First-principles data

## KInO2 (No. 194), (11-20) surface, d_slab = 6.6 Å
r2SCAN+D4 results
surface energy: 1.0 J/m2

## CsYbCl3 (No. 166), K-on-Cs substitution (K(Cs)), 1 in every 7 substituted
PET-OMat-S (machine-learned potential) results
substitution energy: 0.4 eV

## Y2Ge2Bi (No. 127)
LDA results
density of states within about 0.4 eV of the Fermi level: 0.587 states/eV per atom

## Pt2BiSe3 (R-3m), In substituting for Bi, 1 in 4
LDA results
density of states within about 0.4 eV of the Fermi level: 0.388 states/eV per atom

## Y3Co2 (No. 164), (0001) surface, d_slab = 11.6 Å
HSE results
work function: 2.5 eV

## ZnB2CrO6 (R-3), neutral Cr vacancy, 40-atom cell
r2SCAN+rVV10 results
density of states within about 0.4 eV of the Fermi level: 0.265 states/eV per atom
spin polarisation near the Fermi level: 96.55 %
net spin moment of the cell: 2 μB
largest spin moment on one atom: 1.712 μB

## SrIrPdGa2 (No. 129), (100) surface, d_slab = 6.5 Å
GGA-PBEsol results
work function: 3.8 eV

## YbRu2Ge2 (No. 139), (100) surface, d_slab = 8.4 Å
r2SCAN-L results
remark: doubtful: it includes the strain energy of another functional's geometry
surface energy: 1.7 J/m2

## BaPd2SnSb (P4/nmm), (100) surface, 7.0 Å film
GGA-PBEsol results
work function: 3.6 eV

## Pb4Cd2Se5Te (P-3m1), neutral Pb-on-Se antisite (site 1 of 3), 36-atom cell
r2SCAN+rVV10 results
remark: doubtful
net spin moment of the cell: 0.250 μB
largest spin moment on one atom: 0.045 μB

## PtPdS4 (No. 12)
HISS results
calculated widest gap near the Fermi level: 1.290 eV
calculated gap between filled and empty levels: 1.290 eV

## Pd4GeSe8 (R-3m), neutral Pd vacancy (site 2 of 2), 26-atom cell
HSE results
density of states within about 0.4 eV of the Fermi level: 0.302 states/eV per atom

## VMo3 (Fm-3m), (110) surface, 4.4 Å film
r²SCAN results
work function: 4.5 eV

## Ti5O2 (C2/c), (001) surface, 8.0 Å film
r²SCAN results
mean distance to the nearest neighbour: 2.037 Å
distance between the film's outermost nuclei: 6.627 Å
shortest distance between two atoms: 1.967 Å

## Ta8V3Mo (No. 107)
MACE-MPA-0 (machine-learned potential) results
transverse speed of sound in a polycrystal: 1.770 km/s
elastic Debye temperature: 232.7 K

## monoclinic gadolinium(III) oxide (No. 12), Sc-on-Gd substitution (Sc(Gd)) (site 1 of 3), 16.7% Sc-doped
r2SCAN+SOC results
remark: doubtful
net spin moment of the cell: 34.88 μB
largest spin moment on one atom: 6.730 μB
largest orbital moment on one atom, in size: 0.005 μB

## PdPtNi2Si2 (No. 11)
MACE-MPA-0 (machine-learned potential) results
shear modulus (Hill average): 46.82 GPa
Young's modulus (Hill average): 129.4 GPa
highest zone-centre vibration of the computed cell: 425.3 cm⁻¹
Poisson's ratio (Hill average): 0.382
longitudinal speed of sound in a polycrystal: 4.888 km/s
transverse speed of sound in a polycrystal: 2.138 km/s

## Hf3Ge2 (No. 127)
BEEF-vdW results
density of states within about 0.4 eV of the Fermi level: 0.665 states/eV per atom

## Nb7ReRh8 (No. 69), near pair
r²SCAN results
shortest distance between the two Re atoms: 2.587 Å

## Ca2VMnO7 (No. 8), neutral O vacancy (Vac(O)) (site 1 of 5), calculated in a cell of 33 atoms
r2SCAN+rVV10 results
net spin moment of the cell: 8 μB
largest spin moment on one atom: 2.355 μB

## Hf3TaSiGe (No. 39)
PET-MAD-S 1.6 (machine-learned potential) results
bulk modulus: 139 GPa

## TaNO (No. 109), (100) surface, d_slab = 7.8 Å
r2SCAN+rVV10 results
electron affinity: 4.3 eV

## NbPd4 (No. 87), neutral Pd vacancy (V(Pd)), calculated in a cell of 40 atoms
GGA-PBEsol results
density of states within about 0.4 eV of the Fermi level: 0.776 states/eV per atom

## ZnGeCS (No. 156)
GGA-PBEsol results
volume: 15 Å³/atom